First-principles data

harmonic transition-state theory on optB88-vdW//rev-vdW-DF2 run on CCC* → C2* + C* on Ni(111) (remark: the same calculation in rev-vdW-DF2 missed its lab check on barriers; the surface itself rearranges) finished: log10(k_f/s⁻¹) at 200 °C = -2.4, log10(k_f/s⁻¹) at 300 °C = 0.2, log10(k_f/s⁻¹) at 400 °C = 2.1
harmonic transition-state theory on r2SCAN+rVV10//rev-vdW-DF2 run on reaction Si3H8* → SiH3SiH2SiH2* + H* on Ni/Si-terminated NiSi(111) with 1.9 dmap (1-dimethylamino-2-propoxide) per nm² preadsorbed, 1.54 nm² cell, dmap: 1-dimethylamino-2-propoxide (remark: the same calculation in rev-vdW-DF2 missed its lab check on clean surfaces' barriers; an adsorbed state may be short-lived; it may split as it lands; the layer has a lower arrangement that the search missed; getting through the layer probably has a higher barrier; no saddle, as the path falls straight to the products) finished: log10(k_f/s⁻¹) at 200 °C = 13.0, log10(k_f/s⁻¹) at 300 °C = 13.1, log10(k_f/s⁻¹) at 400 °C = 13.1
harmonic transition-state theory on optB88-vdW//rev-vdW-DF2 run on reaction Rh(C2H4)(Cp)* → Rh(Cp)* + C2H4* on Rh(100) (remark: the same calculation in rev-vdW-DF2 missed its lab check on barriers; a bond is so stretched that an adsorbate may be little more than its pieces; a pose with a barely broken bond is lower; the barrier may be far too high, as the path may not begin at the reactant's lowest pose) finished: log10(k_f/s⁻¹) at 200 °C = 6.4, log10(k_f/s⁻¹) at 300 °C = 7.5, log10(k_f/s⁻¹) at 400 °C = 8.3
harmonic transition-state theory on optB88-vdW//rev-vdW-DF2 run on reaction Al(CH3)2Cl* → Al(CH3)Cl* + CH3* on Al/Ni-terminated NiAl(110) precovered with 2.4 acac per nm², 1.64 nm² cell, acac: acetylacetonate (remark: the same calculation in rev-vdW-DF2 missed its lab check on clean surfaces' barriers; the saddle has no imaginary mode on a rigid slab; may be too fast, as any rise to the separated fragments isn't counted) finished: log10(k_f/s⁻¹) at 200 °C = 6.6, log10(k_f/s⁻¹) at 300 °C = 7.6, log10(k_f/s⁻¹) at 400 °C = 8.3, log10 of the unblocked reaction probability per gas-surface encounter at 300 °C (no blocking by the layer) = -0.5
harmonic transition-state theory on optB88-vdW//rev-vdW-DF2 run on dissociation of adsorbed CHNH2 into adsorbed NH2 and CH on the Al-terminated Ni2Al3(10-11) surface (remark: the same calculation in rev-vdW-DF2 missed its lab check on barriers) finished: log10(k_f/s⁻¹) at 200 °C = 5.3, log10(k_f/s⁻¹) at 300 °C = 6.8, log10(k_f/s⁻¹) at 400 °C = 7.8, log10 of the backward rate constant in site⁻¹ s⁻¹ at 300 °C and unit coverages = -12.4
harmonic transition-state theory on RPBE//rev-vdW-DF2 run on the reaction Rh(CO)* → Rh* + CO* on Si-terminated MnP-type RhSi(011) (axes b < a < c) precovered with 15.2 Si per nm², 1.58 nm² cell (remark: the surface itself rearranges) finished: log10(k_f/s⁻¹) at 200 °C = -3.2, log10(k_f/s⁻¹) at 300 °C = -0.6, log10(k_f/s⁻¹) at 400 °C = 1.3
harmonic transition-state theory on rev-vdW-DF2 run on chd* → cyclo[CH2CHCHCHCHCH]* + H* on the (0001) facet of Ru precovered with 2.0 CH2CHCHCH2 per square nanometre, 1.02 nm² cell, chd: 1,3-cyclohexadiene (remark: this method missed its lab check on clean surfaces' barriers; the barrier may be too high, as the path starts above the reactants' lowest state; may be too fast, as any rise to the separated fragments isn't counted) finished: log10(k_f/s⁻¹) at 200 °C = 10.2, log10(k_f/s⁻¹) at 300 °C = 10.7, log10(k_f/s⁻¹) at 400 °C = 11.1
harmonic transition-state theory on RPBE//rev-vdW-DF2 run on SiH4(ads) → SiH3(ads) + H(ads) on NbSi2(10-12) (Si termination, I precoverage 5.2 nm⁻²), surface cell area 1.53 nm² (remark: the layer rearranges into a higher form than its reference, and a lower one may exist; the surface itself rearranges; the reactant is unbound in this method, so this means little) finished: log10(k_f/s⁻¹) at 200 °C = 10.8, log10(k_f/s⁻¹) at 300 °C = 11.2, log10(k_f/s⁻¹) at 400 °C = 11.5